Simulation summary

PBE run on HgPbSe₂ (P3m1) (remark: doubtful: the cell is unstable against strain in DFT) finished: elastic tensor component C11 = 43.14 GPa, elastic tensor component C12 = 25.30 GPa, elastic tensor component C13 = 23.60 GPa, elastic tensor component C33 = 42.05 GPa, elastic tensor component C44 = -8.30 GPa
PET-OMat-S (machine-learned potential) run on LiMgP (P4/nmm) (remark: doubtful: the cell is unstable against strain in DFT) finished: elastic tensor component C11 = 91.80 GPa, elastic tensor component C12 = -1.49 GPa, elastic tensor component C13 = 20.76 GPa, elastic tensor component C33 = 85.91 GPa, elastic tensor component C44 = -37.24 GPa
PET-OMat-S (machine-learned potential) run on PtPdMn₄ (R3̄m) (remark: not the ground state) finished: elastic tensor component C11 = 318.9 GPa, elastic tensor component C12 = 224.2 GPa, elastic tensor component C13 = 128.3 GPa, elastic tensor component C33 = 352.1 GPa, elastic tensor component C44 = -33.12 GPa
SevenNet-l3i5 (machine-learned potential) run on KZnAs (F4̄3m) (remark: doubtful: the cell is unstable against strain in DFT) finished: elastic tensor component C11 = 66.32 GPa, elastic tensor component C12 = 19.70 GPa, elastic tensor component C44 = -60.64 GPa
MACE-MPA-0 (machine-learned potential) run on FeCoPt2 (Fm-3m) (remark: not the ground state) finished: elastic tensor component C11 = 109.4 GPa, elastic tensor component C12 = 246.9 GPa, elastic tensor component C44 = 122.8 GPa
MACE-MPA-0 (machine-learned potential) run on RuFeSi4 (R-3m) finished: elastic tensor component C11 = 170.2 GPa, elastic tensor component C12 = 143.6 GPa, elastic tensor component C13 = 132.0 GPa, elastic tensor component C33 = 180.8 GPa, elastic tensor component C44 = 65.22 GPa
MACE-MPA-0 (machine-learned potential) run on AuCoSe₂ (R3m) finished: elastic tensor component C11 = 72.81 GPa, elastic tensor component C12 = 53.31 GPa, elastic tensor component C13 = 54.04 GPa, elastic tensor component C33 = 89.61 GPa, elastic tensor component C44 = -3.32 GPa
MACE-MPA-0 (machine-learned potential) run on magnesium tin nitride (R3̄m) finished: elastic tensor component C11 = 109.2 GPa, elastic tensor component C12 = 40.03 GPa, elastic tensor component C13 = 30.53 GPa, elastic tensor component C33 = 268.1 GPa, elastic tensor component C44 = -3.76 GPa
PET-MAD-S 1.6 (machine-learned potential) run on Li₂CuAs (Fm3̄m), constrained to the Li₂CuSb lattice finished: elastic tensor component C11 = 7.26 GPa, elastic tensor component C12 = 37.41 GPa, elastic tensor component C44 = 42.05 GPa
PBEsol run on AgNa₇O₄ (R3̄m) finished: elastic tensor component C11 = 49.14 GPa, elastic tensor component C12 = 29.97 GPa, elastic tensor component C13 = 25.38 GPa, elastic tensor component C33 = 46.91 GPa, elastic tensor component C44 = 1.37 GPa
PET-OMat-S (machine-learned potential) run on YGaP2 (P3m1) (remark: doubtful: the cell is unstable against strain in DFT) finished: elastic tensor component C11 = 71.11 GPa, elastic tensor component C12 = 34.39 GPa, elastic tensor component C13 = 46.65 GPa, elastic tensor component C33 = 102.2 GPa, elastic tensor component C44 = -30.24 GPa
CHGNet 0.3.0 (machine-learned potential) run on fcc tungsten (remark: doubtful: the cell is unstable against strain in DFT) finished: elastic tensor component C11 = 305.4 GPa, elastic tensor component C12 = 320.8 GPa, elastic tensor component C44 = 56.59 GPa